Sc<sub>4</sub>As<sub>3</sub>Se in Cmmm by r2SCAN => elastic constant C<sub>11</sub> 169 GPa, elastic constant C<sub>12</sub> 33.6 GPa, elastic constant C<sub>13</sub> 69.3 GPa, elastic constant C<sub>22</sub> 210 GPa, elastic constant C<sub>23</sub> 33.8 GPa, elastic constant C<sub>33</sub> 171 GPa
La2NiSi3 in Fmmm by r2SCAN => elastic constant C<sub>11</sub> 203 GPa, elastic constant C<sub>12</sub> 50.9 GPa, elastic constant C<sub>13</sub> 53.5 GPa, elastic constant C<sub>22</sub> 152 GPa, elastic constant C<sub>23</sub> 46.0 GPa, elastic constant C<sub>33</sub> 205 GPa
PdNi<sub>5</sub>B<sub>2</sub> in Immm by r2SCAN => elastic constant C<sub>44</sub> 82.4 GPa, elastic constant C<sub>55</sub> 115 GPa, elastic constant C<sub>66</sub> 90.6 GPa
Ho5Tl3 in I4/mcm by r2SCAN => elastic constant C<sub>11</sub> 121 GPa, elastic constant C<sub>12</sub> 30.9 GPa, elastic constant C<sub>13</sub> 48.0 GPa, elastic constant C<sub>33</sub> 69.1 GPa, elastic constant C<sub>44</sub> 49.4 GPa, elastic constant C<sub>66</sub> 41.5 GPa
CaMg2Ni9 in R-3m by r2SCAN => elastic constant C<sub>11</sub> 227 GPa, elastic constant C<sub>12</sub> 92.1 GPa, elastic constant C<sub>13</sub> 82.9 GPa, elastic constant C<sub>33</sub> 265 GPa, elastic constant C<sub>44</sub> 63.7 GPa, elastic constant C<sub>14</sub> 11.1 GPa
C4H8F2O6Pb2S2 in C2/c by r²SCAN+rVV10 => elastic constant C<sub>11</sub> 100 GPa, elastic constant C<sub>12</sub> 42.7 GPa, elastic constant C<sub>13</sub> 49.6 GPa, elastic constant C<sub>22</sub> 53.5 GPa, elastic constant C<sub>23</sub> 21.1 GPa, elastic constant C<sub>33</sub> 52.8 GPa
C<sub>18</sub>H<sub>20</sub>N<sub>2</sub>Se<sub>2</sub> in P-1 by r²SCAN+rVV10 => elastic constant C<sub>45</sub> -2.3 GPa, elastic constant C<sub>46</sub> -2.7 GPa, elastic constant C<sub>56</sub> 3.2 GPa
Pd<sub>3</sub>Na<sub>2</sub>O<sub>4</sub> in Immm by r2SCAN => elastic constant C<sub>44</sub> 8.7 GPa, elastic constant C<sub>55</sub> 30.2 GPa, elastic constant C<sub>66</sub> 59.3 GPa
Sn<sub>5</sub>GaMn<sub>6</sub>Zr in P-6m2 by r2SCAN => elastic constant C<sub>11</sub> 134 GPa, elastic constant C<sub>12</sub> 28.2 GPa, elastic constant C<sub>13</sub> 34.5 GPa, elastic constant C<sub>33</sub> 176 GPa, elastic constant C<sub>44</sub> 54.2 GPa
InZnSr<sub>2</sub>O<sub>5</sub> in Cmc2<sub>1</sub> by r2SCAN => elastic constant C<sub>44</sub> 47.7 GPa, elastic constant C<sub>55</sub> 54.0 GPa, elastic constant C<sub>66</sub> 68.6 GPa
Zr3Ga3Al in C2/m by r2SCAN => elastic constant C<sub>44</sub> 116 GPa, elastic constant C<sub>55</sub> 66.3 GPa, elastic constant C<sub>66</sub> 82.7 GPa, elastic constant C<sub>15</sub> -1.8 GPa, elastic constant C<sub>25</sub> -0.6 GPa, elastic constant C<sub>35</sub> 0.8 GPa
AuAgSr<sub>2</sub>O<sub>4</sub> in C2/m by r2SCAN => elastic constant C<sub>46</sub> 8.6 GPa
Ti3NiIr2Ga3 in P-62m by r2SCAN => elastic constant C<sub>11</sub> 327 GPa, elastic constant C<sub>12</sub> 144 GPa, elastic constant C<sub>13</sub> 121 GPa, elastic constant C<sub>33</sub> 281 GPa, elastic constant C<sub>44</sub> 105 GPa
Al<sub>3</sub>GaZn in P2<sub>1</sub>/m by r2SCAN (remark: elastically unstable) => elastic constant C<sub>46</sub> -0.2 GPa
Ir<sub>6</sub>Ta<sub>7</sub> in R-3m by r2SCAN => elastic constant C<sub>11</sub> 503 GPa, elastic constant C<sub>12</sub> 176 GPa, elastic constant C<sub>13</sub> 173 GPa, elastic constant C<sub>33</sub> 511 GPa, elastic constant C<sub>44</sub> 101 GPa, elastic constant C<sub>14</sub> 2.2 GPa
La2Te4SO14 in P-1 by r2SCAN => elastic constant C<sub>45</sub> -1.0 GPa, elastic constant C<sub>46</sub> 4.4 GPa, elastic constant C<sub>56</sub> -0.7 GPa
TcK<sub>2</sub>RbO<sub>4</sub> in I-42m by r2SCAN => elastic constant C<sub>11</sub> 82.9 GPa, elastic constant C<sub>12</sub> 28.2 GPa, elastic constant C<sub>13</sub> 22.9 GPa, elastic constant C<sub>33</sub> 32.7 GPa, elastic constant C<sub>44</sub> 8.9 GPa, elastic constant C<sub>66</sub> 7.5 GPa
Cr2NiRh in P4/mmm by r2SCAN => elastic constant C<sub>11</sub> 240 GPa, elastic constant C<sub>12</sub> 128 GPa, elastic constant C<sub>13</sub> 127 GPa, elastic constant C<sub>33</sub> 288 GPa, elastic constant C<sub>44</sub> 151 GPa, elastic constant C<sub>66</sub> 147 GPa
CaAg2GeSe4 in I222 by r²SCAN+rVV10 => elastic constant C<sub>11</sub> 95.5 GPa, elastic constant C<sub>12</sub> 31.2 GPa, elastic constant C<sub>13</sub> 44.1 GPa, elastic constant C<sub>22</sub> 59.3 GPa, elastic constant C<sub>23</sub> 29.1 GPa, elastic constant C<sub>33</sub> 41.1 GPa
Au<sub>3</sub>AgHf<sub>2</sub> in P4mm by r2SCAN => elastic constant C<sub>11</sub> 172 GPa, elastic constant C<sub>12</sub> 169 GPa, elastic constant C<sub>13</sub> 121 GPa, elastic constant C<sub>33</sub> 268 GPa, elastic constant C<sub>44</sub> 62.2 GPa, elastic constant C<sub>66</sub> 109 GPa
ZnNb<sub>5</sub> in P4/mmm by r2SCAN => elastic constant C<sub>11</sub> 233 GPa, elastic constant C<sub>12</sub> 153 GPa, elastic constant C<sub>13</sub> 123 GPa, elastic constant C<sub>33</sub> 252 GPa, elastic constant C<sub>44</sub> 25.5 GPa, elastic constant C<sub>66</sub> 55.9 GPa
BaN<sub>3</sub>Cl in P2<sub>1</sub>/m by r2SCAN => elastic constant C<sub>46</sub> 2.2 GPa
InZnCa<sub>3</sub> in Cmcm by r2SCAN => elastic constant C<sub>11</sub> 63.7 GPa, elastic constant C<sub>12</sub> 22.2 GPa, elastic constant C<sub>13</sub> 6.8 GPa, elastic constant C<sub>22</sub> 40.0 GPa, elastic constant C<sub>23</sub> 21.1 GPa, elastic constant C<sub>33</sub> 61.1 GPa
InZn<sub>3</sub>CuS<sub>5</sub> in P1 by r2SCAN => elastic constant C<sub>11</sub> 145 GPa, elastic constant C<sub>12</sub> 45.4 GPa, elastic constant C<sub>13</sub> 45.3 GPa, elastic constant C<sub>22</sub> 120 GPa, elastic constant C<sub>23</sub> 58.1 GPa, elastic constant C<sub>33</sub> 120 GPa